- Pt4GeSi [P-6m2], at 6 GPa: PBE DOS within ~0.2 eV of EF 0.461 states/eV per atom
- Al3CuPt [P3m1]: PBE DOS within ~0.2 eV of EF 0.200 states/eV per atom
- GeGa2Te4 [R-3m]: rev-vdW-DF2 DOS within ~0.2 eV of EF 0.552 states/eV per atom
- A15 IrTi3: PBE DOS within ~0.2 eV of EF 1.403 states/eV per atom
- Al2CuNi [P-6m2]: RPBE DOS within ~0.2 eV of EF 0.394 states/eV per atom
- Ru3MoTa2Si3 [Amm2], in the Zr2MoRu3Si3 lattice: r2SCAN (remark: doubtful: the average over energy may be far from the value at the Fermi level itself, and can even change the other way) DOS within ~0.2 eV of EF 0.655 states/eV per atom
- GaHgSSe, nanosheet, both in-plane lattice constants changed by +2%: PBEsol DOS within ~0.2 eV of EF 0.460 states/eV per atom
- SnZnLi3 [R3m]: PBEsol DOS within ~0.2 eV of EF 0.217 states/eV per atom
- V2Ti3N5 [Immm]: WC DOS within ~0.2 eV of EF 0.629 states/eV per atom
- Hf2TiNiSi4 [Pm], +5.4% shear strain between [100] and [010]: optB88-vdW DOS within ~0.2 eV of EF 0.567 states/eV per atom
- tetragonal RhTi, (001)-plane biaxial strain: +3.6%: r2SCAN DOS within ~0.2 eV of EF 1.281 states/eV per atom, average electron speed at the Fermi level 3.569 10⁵ m/s, energy relative to the unstrained structure 13.49 meV/atom, mean in-plane stress σ∥ (positive = tensile) 2.891 GPa
- NiAu2InSn [P3m1]: LDA (VWN) DOS within ~0.2 eV of EF 0.431 states/eV per atom
- NbTiMo2N4 [Pmmm]: LAK DOS within ~0.2 eV of EF 0.553 states/eV per atom
- Pb3SiGe4 [P-43m]: r²SCAN+SOC DOS within ~0.2 eV of EF 0.095 states/eV per atom
- Fe2Mn [P-3m1], (0001)-plane biaxial strain: +0.75%: PBE DOS within ~0.2 eV of EF 1.223 states/eV per atom, average electron speed at the Fermi level 2.767 10⁵ m/s, spin polarisation near the Fermi level 51.83 %, largest local magnetic moment (spin contribution) 2.109 μ_B, energy relative to the unstrained structure 1.631 meV/atom, mean in-plane stress σ∥ (positive = tensile) 3.295 GPa
- Nb2S5 [P2/m], at 4 gigapascals: PBE DOS within ~0.2 eV of EF 0.530 states/eV per atom
- Pb5C3Ge2 [P3m1], at 1.5 GPa: PBEsol DOS within ~0.2 eV of EF 0.278 states/eV per atom
- Nb4CN3 [R-3m], +4.5% shear, axes [0001] and [1-100]: PBE DOS within ~0.2 eV of EF 0.426 states/eV per atom
- ordered Ta0.5Nb0.5C [P4/mmm], in the TaNbN2 lattice: PBEsol (remark: doubtful) DOS within ~0.2 eV of EF 0.325 states/eV per atom
- In6LaLi [P4/mmm], uniaxial [110] strain of +3%, laterally clamped: PBEsol DOS within ~0.2 eV of EF 0.497 states/eV per atom
- Ge5Si2C [P3m1]: PBEsol (remark: doubtful) DOS within ~0.2 eV of EF 0.067 states/eV per atom
- AlPtTa6 [Pm-3]: PBEsol DOS within ~0.2 eV of EF 1.188 states/eV per atom
- ZrWSe4 [P-6m2], in the WMoSe4 lattice: optB88-vdW DOS within ~0.2 eV of EF 0.285 states/eV per atom
- AuSbBiCl [P3m1]: LDA (remark: doubtful) DOS within ~0.2 eV of EF 0.346 states/eV per atom
- AlCo2Ti [P4/mmm], ε_[001] = -0.8%, uniaxial: SCAN DOS within ~0.2 eV of EF 0.679 states/eV per atom, average electron speed at the Fermi level 2.955 10⁵ m/s
- HfN [Fm-3m], in the TiN lattice: PBE DOS within ~0.2 eV of EF 0.244 states/eV per atom, average electron speed at the Fermi level 12.88 10⁵ m/s
- Rh2Bi [Fm-3m]: vdW-DF-cx DOS within ~0.2 eV of EF 0.511 states/eV per atom, average electron speed at the Fermi level 5.901 10⁵ m/s, GH 28.56 GPa, isotropic Young's modulus in the Voigt–Reuss–Hill (VRH) scheme 80.08 GPa, single-crystal elastic constant C11 172.9 GPa, single-crystal elastic constant C12 118.1 GPa
- B2NSb [P3m1]: PBE DOS within ~0.2 eV of EF 0.249 states/eV per atom, average electron speed at the Fermi level 4.131 10⁵ m/s
- VMnAsP [P3m1], at 4.5 gigapascals: PBEsol DOS within ~0.2 eV of EF 0.692 states/eV per atom, average electron speed at the Fermi level 2.309 10⁵ m/s, spin polarisation near the Fermi level 7.84 %, largest local magnetic moment (spin contribution) 1.646 μ_B
- MnFe2Co [Pmmm]: PBE (remark: doubtful) DOS within ~0.2 eV of EF 0.943 states/eV per atom
- InCu [Pm-3m], in the AgIn lattice: SCAN DOS within ~0.2 eV of EF 0.401 states/eV per atom, average electron speed at the Fermi level 12.33 10⁵ m/s
- WC-type MoN: r²SCAN+rVV10 DOS within ~0.2 eV of EF 0.513 states/eV per atom, average electron speed at the Fermi level 6.635 10⁵ m/s